orthorhombic LaO3 (1 0 0) (Cmcm, No. 63), 10.1 Å thick by HSE06 (remark: doubtful: it includes the strain energy of another functional's geometry) -> surface energy 1.3 J/m2
PtSrAs, (11-20)-oriented film, slab thickness of about 11 Å, surface indexed in the ordered cell by GGA-PBEsol -> density of states within about 0.2 eV of the Fermi level 0.466 states/eV per atom
cubic NiPdSb (1 1 0) (F-43m, No. 216), 8.3 Å thick by HISS -> density of states within about 0.2 eV of the Fermi level 0.494 states/eV per atom
Cu2SiTe3 (Fdd2) by HSE06 -> theoretical widest gap near the Fermi level 0.803 eV, theoretical gap between filled and empty levels 0.803 eV
In2AlPSb2 (P3m1), Hg substituting for In (site 3 of 4), 1 in 16 by HSE06 -> theoretical gap between filled and empty levels 0.000 eV
tetragonal GaAl5FeY2 (I4mm, No. 107) by LDA -> density of states within about 0.4 eV of the Fermi level 0.549 states/eV per atom, magnetocrystalline anisotropy (positive for an easy axis) 0.000 meV/atom, magnetocrystalline anisotropy per volume (positive for an easy axis) 0.001 MJ/m³
ScInAl2N4 (C2/m), (010) surface, 6.1 Å film by GGA-PBEsol -> theoretical smallest direct gap 0.590 eV
LiSr2Fe2N3 (C2/c), In substituting for Fe, 1 in 8 by r²SCAN -> net spin moment of the cell 3 μB, largest spin moment on one atom 2.831 μB